DFT results

crystal	space group	theory	result
Ca3LaAlAs4	Pbam, #55	DFT (r2SCAN)	theoretical band gap 0.7 eV
La2O2(N2)(NO3)2	C2/m, #12	r2SCAN+U	net magnetization 0.0 μ_B/atom
LiMnVF7	Cc, #9	r2SCAN+U	ΔH_f -3.0 eV per atom
Ru2HfGe	Fm-3m, #225	DFT (r2SCAN)	shear modulus G 112 GPa; elastic modulus (E) 290 GPa